Q: What does HSE06 give for Cl substituting for O (site 1 of 4) in SrSnO3 (space group C2221) (1 in 24) (remark: doubtful: it includes the strain energy of another functional's geometry)?
A: The ΔE_sub is 3.63 eV.

Task: estimate the PET-OMat-S (machine-learned potential) result for a Mn substitutional on Mo in TiMoCoAl (space group F-43m) (site fraction 1/8).
Answer: ΔE_sub -0.71 eV

Task: estimate the r2SCAN result for an In substitutional on Pb in Ba4ScPb3O12 (space group Im-3m) (site fraction 1/6).
Answer: ΔE_sub -0.40 eV

Q: What does r²SCAN+rVV10 give for a N substitutional on S (site 6 of 8) in Hf2ZrTaS8 (space group Cm) (site fraction 1/16)?
A: The ΔE_sub is 0.37 eV.

Task: estimate the PET-MAD-S 1.6 (machine-learned potential) result for an As substitutional on S (next to 3 Mo) in TaMoS4 (space group P-6m2) (site fraction 1/16) (remark: doubtful: it includes the strain energy of another functional's geometry).
Answer: ΔE_sub 1.48 eV

Task: estimate the HSE06 result for Pt substituting for Ir (14-fold site) in Zr3Ir4 (space group R-3) (1 in 16) (remark: doubtful: it includes the strain energy of another functional's geometry).
Answer: ΔE_sub -0.67 eV

Q: What does PBEsol give for an Ag substitutional on Mg in Mg2Cu3P (space group P6_3/mmc) (site fraction 1/12)?
A: The ΔE_sub is 0.31 eV.

Q: What does HSE06 give for a Mo substitutional on W (site 1 of 2) in Mg3WO6 (space group R-3) (site fraction 1/4) (remark: doubtful: it includes the strain energy of another functional's geometry)?
A: The ΔE_sub is 1.15 eV.

Task: estimate the HSE06 result for a Ni substitutional on Ir in ZrIrRhIn (space group I-4m2) (site fraction 1/8).
Answer: ΔE_sub 1.08 eV

Task: estimate the PBEsol result for a Ti substitutional on Mn (site 1 of 3) in MnGa (space group R-3m) (site fraction 1/13).
Answer: ΔE_sub -0.43 eV

Q: What does HSE06 give for Zr substituting for Hf in NaLaHf2O6 (space group Imm2) (1 in 8) (remark: doubtful: it includes the strain energy of another functional's geometry)?
A: The ΔE_sub is 0.43 eV.

Q: What does HSE06 give for a Mg substitutional on Al in 211 MAX phase Nb2AlC (site fraction 1/8)?
A: The ΔE_sub is 1.10 eV.